crystal & space group & case & theory & remark & distance between the Ti-O neighbours that the load stretches most (at 10.5% shear strain) [Å] & distance between the Ti-O neighbours that the load stretches most (at 14% shear strain) [Å] & distance between the Ti-O neighbours that the load stretches most (at 15.8% shear strain) [Å] & distance between the Ti-O neighbours that the load stretches most (at 17.5% shear strain) [Å] & distance between the Ti-O neighbours that the load stretches most (at 21% shear strain) [Å] \\
\hline
BaTiO3 & P4mm & tetragonal perovskite structure, in shear on (011) along [100], other stresses relaxed & DFT (r2SCAN) & in r2SCAN the structure is unstable, or nearly so, even before it's strained & 2.251 & 2.358 & 2.432 & 2.526 & 2.736 \\